With r2SCAN meta-GGA, we obtain for an Ag interstitial defect (Ag(i)) in Cr12InLu7O48 (C2) a lattice volume expansion due to a single silver interstitial of 7.3 Å^3 and a change in the cell's net magnetic moment due to a single silver interstitial of 0.92 μ_B. With r2SCAN meta-GGA, we obtain for an Ag interstitial defect (Ag(i)) in F7GaSn (Imma) a lattice volume expansion due to a single silver interstitial of 45.1 Å^3 and a change in the cell's net magnetic moment due to a single silver interstitial of 0.00 μ_B. Calculations on an Ag interstitial defect (Ag(i)) in Mg8Se14Sn3 (P2/c) with r²SCAN+rVV10 (remark: in a cell of 50 atoms) yield a lattice volume expansion due to a single silver interstitial of 8.5 Å^3. Calculations on interstitial Ag in PbZn5BeIn8Se20 (I-4) with r²SCAN+rVV10 yield a lattice volume expansion due to a single silver interstitial of 33.8 Å^3 and a change in the cell's net magnetic moment due to a single silver interstitial of 0.98 μ_B. With r²SCAN+rVV10, we obtain for interstitial Ag in Mg22SnTe24 (P-42m) a lattice volume expansion due to a single silver interstitial of 13.0 Å^3 and a change in the cell's net magnetic moment due to a single silver interstitial of 0.00 μ_B. With r²SCAN+rVV10, we obtain for interstitial Ag in Cd27Te19Se8 (F-43m) a lattice volume expansion due to a single silver interstitial of 17.7 Å^3 and a change in the cell's net magnetic moment due to a single silver interstitial of 0.00 μ_B. With r²SCAN+rVV10, we obtain for interstitial Ag in SnSeS (F-43m) a lattice volume expansion due to a single silver interstitial of 12.7 Å^3 and a change in the cell's net magnetic moment due to a single silver interstitial of 0.00 μ_B. With r²SCAN+rVV10, we obtain for interstitial Ag in Cd9Te7Se2 (P-4m2) a lattice volume expansion due to a single silver interstitial of 35.8 Å^3 and a change in the cell's net magnetic moment due to a single silver interstitial of 0.00 μ_B. Calculations on an Ag interstitial defect (Ag(i)) in ordered Hg0.25Cd0.75S (P-43m) with r²SCAN+rVV10 yield a lattice volume expansion due to a single silver interstitial of 20.3 Å^3 and a change in the cell's net magnetic moment due to a single silver interstitial of 0.00 μ_B. Calculations on an Ag interstitial defect (Ag(i)) in In5Mg3Te12Tl (I-4) with r²SCAN+rVV10 yield a lattice volume expansion due to a single silver interstitial of 40.3 Å^3. With r2SCAN meta-GGA, we obtain for an Ag interstitial defect (Ag(i)) in MoO12P3Sc (R-3) a lattice volume expansion due to a single silver interstitial of 8.7 Å^3 and a change in the cell's net magnetic moment due to a single silver interstitial of 1 μ_B. With r²SCAN+rVV10, we obtain for an Ag interstitial defect (Ag(i)) in Mg25Se27Sn (Cm) a lattice volume expansion due to a single silver interstitial of 22.4 Å^3 and a change in the cell's net magnetic moment due to a single silver interstitial of 0.91 μ_B. Calculations on an Ag interstitial defect (Ag(i)) in magnesium indium telluride (I-4) with r²SCAN+rVV10 (remark: in a cell of 14 atoms) yield a lattice volume expansion due to a single silver interstitial of 29.8 Å^3. Calculations on an Ag interstitial defect (Ag(i)) in C3In2N6 (P321) with r2SCAN meta-GGA yield a lattice volume expansion due to a single silver interstitial of 7.9 Å^3 and a change in the cell's net magnetic moment due to a single silver interstitial of 0.00 μ_B. With r²SCAN+rVV10, we obtain for an Ag interstitial defect (Ag(i)) in ordered ZrSe0.75S1.25 (R3m) a lattice volume expansion due to a single silver interstitial of 10.1 Å^3 and a change in the cell's net magnetic moment due to a single silver interstitial of 0.00 μ_B. With r2SCAN meta-GGA, we obtain for interstitial Ag in TlHfF7 (P21) a lattice volume expansion due to a single silver interstitial of 25.1 Å^3 and a change in the cell's net magnetic moment due to a single silver interstitial of 0.00 μ_B.